First-principles data

Pt (111), bare, bis(dimethylamino)dimethylsilane adsorbed, in-plane cell area 1.07 nm², pressure of the gas 10 Pa | transition-state theory on r²SCAN+rVV10 (remark: its electronic state is in doubt) | log10 of the equilibrium fractional coverage by the intact molecule, ignoring reactions (250 °C) 0.0
amorphous mixed oxide of indium, gallium and zinc in the atomic proportions 1:2:1, O atom (bonded to 2 Ga and 1 Zn; 2.54 Å from the defect) at an O vacancy holding one H (charge +1; as H on metal; the missing O was bonded to 3 Ga; nearest metals Ga at 1.9 Å, Ga at 2.3 Å, Ga at 2.3 Å, Zn at 2.5 Å and Ga at 3.4 Å) | HSE06 on r²SCAN geometries (remark: such values missed their lab check; a learned potential made the glass) | quadrupole coupling C_Q of ¹⁷O 5.35 MHz
calcium ruthenium arsenide (CaRu2As2) [#139], r2SCAN-relaxed structure | PBEsol + Boltzmann transport with a constant mean free path (remark: not checked against measurements) | transverse orbital magnetoresistance Δρ/ρ (averaged over three axes, with field times mean free path at 100 T nm) 0.41 % | transverse orbital magnetoresistance Δρ/ρ (averaged over three axes, with field times mean free path at 1000 T nm) 16 % | longitudinal orbital magnetoresistance Δρ/ρ (averaged over three axes, with field times mean free path at 100 T nm) 0.15 % | longitudinal orbital magnetoresistance Δρ/ρ (averaged over three axes, with field times mean free path at 1000 T nm) 5.7 %
ZrPtGa intermetallic [#190], r2SCAN-relaxed structure | r²SCAN + Boltzmann transport with a constant mean free path (remark: not checked against measurements) | transverse orbital magnetoresistance Δρ/ρ (averaged over three axes, with field times mean free path at 100 T nm) 1.8 % | transverse orbital magnetoresistance Δρ/ρ (averaged over three axes, with field times mean free path at 1000 T nm) 61 % | longitudinal orbital magnetoresistance Δρ/ρ (averaged over three axes, with field times mean free path at 100 T nm) 0.77 % | longitudinal orbital magnetoresistance Δρ/ρ (averaged over three axes, with field times mean free path at 1000 T nm) 21 %
atomic O coadsorbed with 7.1 preadsorbed C atoms per nm² on Mo(110), 1.12 nm² of surface per periodic cell | RPBE//rev-vdW-DF2 (remark: the same calculation in rev-vdW-DF2 missed its lab check on clean surfaces; the surface itself rearranges; the layer rearranges into a lower form than its reference; the layer has a lower arrangement that the search missed; the search may have missed a lower arrangement of the layer; may include a further rebuilding of the surface) | formation energy (against H2O(g) and H2(g)) -1.50 eV | change in adsorption energy from the clean surface (positive if weaker) -0.10 eV
gallium arsenide (GaAs) [#216], Sn replacing As at the coherent twin interface with (111) twin plane, rotation-type twin, total supercell charge -1 | PBEsol on rescaled r²SCAN geometries (VASP) (remark: not checked against measurements; uncertain by about 0.005 eV from the potential step across the fault) | segregation energy (on the site nearest the fault plane, negative if bound, from the side of the polar fault on which the guest's energy is lower) -0.008 eV
polar orthorhombic (Pca21) ZrO2 with Y on 12.5% of the cation sites and compensating vacancies on 3.12% of the O sites, (111) film at 0% biaxial strain, one quasi-random Zr28Y4O62 cell | PBEsol (remark: not checked against measurements; a more distorted form of the stress-free polar phase is lower) | mean static permittivity (at fixed strain) 26.9 | static permittivity normal to the film (at fixed strain) 26.0 | mean optical permittivity 5.28 | static permittivity along the long axis a (at fixed strain) 21.9 | static permittivity along b (at fixed strain) 27.2 | static permittivity along the polar axis c (at fixed strain) 31.7
reaction SeCl2(g) → SeCl(g) + Cl(g) | PBE0-D3(BJ)//ωB97X-D3(BJ) (remark: not checked against measurements) | bond dissociation energy at 0 K 2.51 eV
Pt2Al3 intermetallic [#164], 0.2 at% Al above stoichiometry | RPBE + dilute-defect thermodynamics (remark: the same calculation in r2SCAN missed its lab check on diffusion in compounds) | effective activation energy at 300 °C of diffusion by the Al vacancy, formation plus migration (in the basal plane) 3.20 eV | effective activation energy at 300 °C of diffusion by the Pt vacancy, formation plus migration (in the basal plane) 2.77 eV | effective activation energy at 300 °C of diffusion by the Pt antisite-vacancy pair, formation plus migration (in the basal plane) 7.05 eV | effective activation energy at 300 °C of diffusion by the Al interstitial, formation plus migration (in the basal plane) 1.65 eV | effective activation energy at 300 °C of diffusion by the Pt interstitial, formation plus migration (in the basal plane) 4.31 eV
amorphous ZrO2 sandwiched between TiN(001) electrodes with 5.2 additional O atoms/nm², O atom (bonded to 2 Ti at 1.88 to 2.13 Å and 2 Zr at 2.31 to 2.68 Å; 1.8 Å into the amorphous ZrO2 from the electrode's outer plane) in a stack | r²SCAN ΔSCF (remark: atoms' shifts narrowly missed their lab check; one small model of the interface; the oxide's binding energies are probably too high) | core-level O 1s binding energy (from the Fermi level, calibrated to one measured line) 529.34 eV
an intermediate of the gas-phase ligand exchange Mo(N(CH3)2)4 + Al(CH3)2Cl → Mo(N(CH3)2)3Cl + Al(N(CH3)2)(CH3)2, singlet, with both the old and the new bonds | ωB97X-D3(BJ) | Al-N distance (bond that the reaction forms) 1.94 Å | Al-N Mayer bond order (bond that the reaction forms) 0.56
gas-phase reaction Si(CH3)3(OCH3) + HOSiH2OSiH2OH → Si(CH3)3(OSiH2OSiH2OH) + CH3OH, path: proton relay through the neighboring OH; second reactant: a molecular model of a pair of neighbouring silanols; surface modeled: silica | PBE0-D3(BJ)//ωB97X-D3(BJ) (remark: not checked against measurements; the direct proton transfer may be lower) | activation enthalpy at 298 K (from separated reactants, singlet path) 105.1 kJ/mol